First-principles data

compound; system; theory; remark; maximum I-Si bond length within the adsorbate [Å]; Si–H bond length in the adsorbate [Å]
SiH2I2 adsorbed on the Si-terminated (111) face of NiSi2 after preadsorption of 7.8 CO species per nm²; 1.15 nm² cell; rev-vdW-DF2; "the surface itself rearranges; the layer rearranges into a lower form than its reference; the layer has a lower arrangement that the search missed; the layer is metastable"; 2.46; 1.49
SiHI2 adsorbed on the Si-terminated (111) face of CoSi2 after preadsorption of 6.3 CH2CHCH2 species per nm²; 1.12 nm² cell; rev-vdW-DF2; "the surface itself rearranges; only a state on top of the layer, and a chemisorbed one may have been missed; the search may have missed a lower arrangement of the layer"; 2.52; 1.51
SiH2I2 adsorbed on the silicon-terminated (112) face of tetragonal MoSi2 already covered with 8.1 chlorine atoms per square nanometer; 1.24 nm² cell; rev-vdW-DF2; "the surface itself rearranges; the layer has a lower arrangement that the search missed; may include a further rebuilding of the surface"; 2.46; 1.49